crystal; space group; system; functional; remark; surface energy per unit area [J/m²]; experiment
rhombohedral ordered In0.75Ga0.25P; R3m, No. 160; (11-20) facet, 8.2 Å film; PET-OMat-S (machine-learned potential); -; 0.6; -
cubic Au2CaCd; Fm-3m, No. 225; (1 1 0) facet, 4.9 Å film; r²SCAN; -; 0.6; -
rhombohedral CdSnAs2 (cadmium tin arsenide); R-3m, No. 166; (11-20) facet, 6.0 Å film; MACE-MPA-0 (machine-learned potential); -; 0.5; -
InSb (indium antimonide); -; (1 1 0) facet, 11.7 Å film; TPSS; doubtful: it includes the strain energy of another functional's geometry; 0.4; -
AlN; F-43m; (110) surface, 4.6 Å film; PBE; doubtful: it includes the strain energy of another functional's geometry; 2.4; -
chalcostibite CuSbS2; Pnma; (100) surface, 9.2 Å film; r2SCAN+D3(BJ); doubtful: it includes the strain energy of another functional's geometry; 0.6; -
HfZr; P-6m2; (11-20) surface, 7.9 Å film; WC; doubtful: it includes the strain energy of another functional's geometry; 1.9; -
monoclinic ordered In0.25Ga0.75N; Cm, No. 8; (0 1 0) facet, 4.9 Å film; PBEsol; -; 1.7; -
LiIrGa2; Fm-3m; (110) surface, 8.5 Å film; LDA; doubtful: it includes the strain energy of another functional's geometry; 1.3; -
monoclinic ordered Co2Hf0.5Zr0.5Si2; C2/m, No. 12; (0 1 0) facet, 7.4 Å film; PBEsol; -; 2.9; -
orthorhombic ordered Si1.5Ge0.5C; C2221, No. 20; (1 1 0) facet, 13.6 Å film; PBE; doubtful: it includes the strain energy of another functional's geometry; 1.2; -
NiAs-type lanthanum monoiodide; -; (11-20) facet, 6.0 Å film; PBEsol; doubtful: it includes the strain energy of another functional's geometry; 0.8; -
trigonal In3Ni2; P-3m1, No. 164; (0001) facet, 15.8 Å film; PBEsol; -; 1.3; -
GaAlAsSb; R3m; (11-20) surface, 10.6 Å film; r²SCAN; doubtful: it includes the strain energy of another functional's geometry; 0.6; -
MoCo2B4; Immm; (001) surface, 18.5 Å film; PET-MAD-S 1.6 (machine-learned potential); -; 2.4; -
orthorhombic Mo2Ti; Fmmm, No. 69; (0 0 1) facet, 13.1 Å film; PBEsol; -; 2.9; -
orthorhombic MgSiN2; Pna21; (010) surface, 9.7 Å film; PET-MAD-S 1.6+D3(BJ) (machine-learned potential); -; 2.4; -
Al4GeO8; C2/m; (001) surface, 15.1 Å film; PBEsol; -; 1.7; -
wurtzite zinc telluride; -; (11-20) facet, 6.4 Å film; PET-OMat-S+D3(BJ) (machine-learned potential); -; 0.4; ZnTe (F-43m): surface energy 0.56 J/m² ((110) face, fracture energy, fracture experiments)
trigonal Pb3S2Se; P-3m1, No. 164; (11-20) facet, 4.2 Å film; LDA; -; 0.3; -
rhombohedral AgAlCu2Li4; R-3m, No. 166; (11-20) facet, 10.6 Å film; PET-OMat-S (machine-learned potential); -; 0.7; -
α-quartz SiO2; P3221; (0001) surface, 10.9 Å film; PBE; doubtful: it includes the strain energy of another functional's geometry; 2.3; SiO2 (quartz, P3121): mean surface energy 0.78 J/m² (powder)
trigonal ordered AlIn0.5Ga0.5O3; P-3m1, No. 164; (10-10) facet, 8.2 Å film; PET-OMAD-S (machine-learned potential); -; 1.1; -
cubic CoFe; Pm-3m, No. 221; (1 1 0) facet, 8.0 Å film; PBEsol; -; 2.6; -
trigonal LaYO3 (lanthanum yttrium oxide); P-3m1, No. 164; (11-20) facet, 3.8 Å film; PBE; doubtful: it includes the strain energy of another functional's geometry; 0.9; -
hexagonal ordered TiSi0.5Ge0.5; P-6m2, No. 187; (0 1 0) facet, 7.0 Å film; r²SCAN; doubtful: it includes the strain energy of another functional's geometry; 1.8; -
trigonal Ca2F6Pb; P-3m1, No. 164; (10-10) facet, 3.5 Å film; SevenNet-0 (machine-learned potential); -; 0.4; -
orthorhombic AuCuIn8; C222, No. 21; (0 1 0) facet, 6.0 Å film; PET-MAD-S 1.6 (machine-learned potential); -; 0.5; -
Fe2Co2PtNi; Amm2; (010) surface, 7.3 Å film; PET-OMat-S (machine-learned potential); -; 2.3; -
rock-salt CaSe; Fm-3m; (110) surface, 10.4 Å film; PET-MAD-S 1.6 (machine-learned potential); -; 0.9; -
TiTaAl4; Amm2; (010) surface, 3.9 Å film; PBE; -; 1.8; -
rhombohedral AlBiInP; R3m, No. 160; (11-20) facet, 6.5 Å film; PBEsol; -; 0.5; -